{"compound": "hydroxylated α-cristobalite SiO₂(101) (single silanols, 4.9 OH/nm²)", "system": "band of the antisymmetric N-C stretch of CH3 bonded to N (mixed with the rock of CH3 bonded to N; 3 modes per cell) at the reacting site after the step Zr-O-H* + Hf(NMe2)4 → Zr-O-Hf(NMe2)3* + HNMe2 (earlier: ZrCl4 binds at O-H and loses Cl as HCl, then H2O replaces the grafted group's Cl with OH, releasing HCl (three times)), 1.6 nm² surface cell", "method": "rev-vdW-DF2", "remark": "the product may have lower forms", "average length of the stretching bonds [Å]": 1.458}
{"compound": "β-Si3N4(0001) with 6.0 NH2 and 6.0 NH per nm²", "system": "band of the Si-N stretch of NH2 bonded to Si (3 modes per cell) at the reacting site before the step N-H* + SiPh(OMe)3 → N-SiPh(OMe)2* + MeOH, 1.5 nm² cell", "method": "rev-vdW-DF2", "average length of the stretching bonds [Å]": 1.741}
{"compound": "(110)-oriented silicon with hydrogen surface termination outside the reaction site", "system": "band of the Ge-P stretch of PH2 bonded to Ge (one mode per cell) at the reacting site after the step PH3(g) → PH2* + H* (at two bonded surface atoms (bare Ge and bare Ge)), 1.3 nm² surface cell", "method": "DFT-PBEsol", "remark": "the product may have lower forms", "average length of the stretching bonds [Å]": 2.342}
{"compound": "bare amorphous InGaZnO₄", "system": "band of the symmetric Zn-O stretch of O bonded to Al and two Zn (one mode per cell) at the reacting site after the step AlMe2* → AlMe* + Me* (earlier: AlMe3 monomer dissociates at its bond to Me), 1.2 nm² surface cell", "method": "rev-vdW-DF2", "remark": "one small patch, and a learned potential made the glass; the product may have lower forms", "average length of the stretching bonds [Å]": 1.944}
{"compound": "Ru(0001), with a quarter layer of O in hcp hollows (2×2)", "system": "band of the Ru-F stretch of F bonded to Ru and W (mixed with the skeletal bend at W bonded to five F and O; 2 modes per cell) at the reacting site after the step WF6 → WF5* + F*, 1.0 nm² cell", "method": "r2SCAN+rVV10", "remark": "the product may have lower forms", "average length of the stretching bonds [Å]": 2.221, "Cartesian interatomic force constant along the bond [eV/Å²]": 2.4, "contrib. of named motion to band [%]": 56}